When hexagonal InAgMg (P-62m) is calculated with DFT-r2SCAN, the ρ × λ (worst axis) is 15.7 ×10⁻¹⁶ Ω m².
When VFePd4 (P4/mmm) is calculated with DFT-r2SCAN, the ρ × λ (worst axis) is 59.2 ×10⁻¹⁶ Ω m².
When tetragonal Ag3La2Sr (P4/mmm) is calculated with DFT-r2SCAN, the ρ × λ (worst axis) is 19.6 ×10⁻¹⁶ Ω m².
We ran r2SCAN+rVV10 on tetragonal ordered Tl2Te0.5Se2.5 (I4/m) and found that its ρ × λ (worst axis) is 29.9 ×10⁻¹⁶ Ω m².
When Sr3Ir2C (C2/c) is calculated with DFT-r2SCAN, the ρ × λ (worst axis) is 91.1 ×10⁻¹⁶ Ω m².
When hexagonal Mg14SiBi (P-6m2) is calculated with DFT-r2SCAN, the ρ × λ (worst axis) is 18.9 ×10⁻¹⁶ Ω m².
We ran DFT-r2SCAN on hexagonal SnAg3Mg3 (P63/m) and found that its ρ × λ (worst axis) is 19.0 ×10⁻¹⁶ Ω m².
We ran DFT-r2SCAN on tetragonal Ni12Ti3Si (P4/mmm) and found that its ρ × λ (worst axis) is 162 ×10⁻¹⁶ Ω m².
When tetragonal Ru4NiTi5 (P4/mmm) is calculated with DFT-r2SCAN, the ρ × λ (worst axis) is 26.8 ×10⁻¹⁶ Ω m².
We ran DFT-r2SCAN on K3Hg4 (Immm) and found that its ρ × λ (worst axis) is 38.0 ×10⁻¹⁶ Ω m².
When Y2Pd2In (Cmmm) is calculated with DFT-r2SCAN, the ρ × λ (worst axis) is 29.6 ×10⁻¹⁶ Ω m².
When La2AuGa12 (P4/nbm) is calculated with DFT-r2SCAN, the ρ × λ (worst axis) is 45.8 ×10⁻¹⁶ Ω m².